Calculated properties

## monoclinic MoNdO₄ [C2/c]
DFT-HSE06 results
remark: 4f moments left out
net magnetic moment μ: 0.00 μB per atom

## orthorhombic RhYSi [Pnma]
DFT-r2SCAN results
net magnetic moment μ: 0.00 μB per atom

## tetragonal SnPtO₄ [I4₁md]
DFT-r2SCAN results
net magnetic moment μ: 0.00 μB per atom

## tetragonal Ta₃Ba₂RbO₁₀ [P4/mmm]
DFT-r2SCAN results
net magnetic moment μ: 0.00 μB per atom

## tetragonal Th₂BiN₂ [I4/mmm]
DFT-r2SCAN results
net magnetic moment μ: 0.00 μB per atom

## Rb2Cu2SnTe4 [Ibam]
DFT-r2SCAN results
net magnetic moment μ: 0.00 μB per atom

## orthorhombic SnPd₂Y [Pnma]
DFT-r2SCAN results
net magnetic moment μ: 0.00 μB per atom

## tetragonal BiBa₂ [I4/mmm]
r2SCAN+rVV10 results
net magnetic moment μ: 0.00 μB per atom